SnSSe, ultrathin sheet, bilayer, parallel stacking, Se over Se by HSEsol -> calculated E_g (direct) 1.878 eV
InGaSe2, sheet by DFT-PBEsol -> calculated E_g (direct) 1.573 eV
WSeTe, ultrathin sheet, bilayer, parallel stacking, Te over Se by DFT-HSE06 -> calculated E_g (direct) 1.425 eV
InGaS2, sheet, two layers, parallel, S over Ga by HSE06@PBE -> calculated E_g (direct) 2.261 eV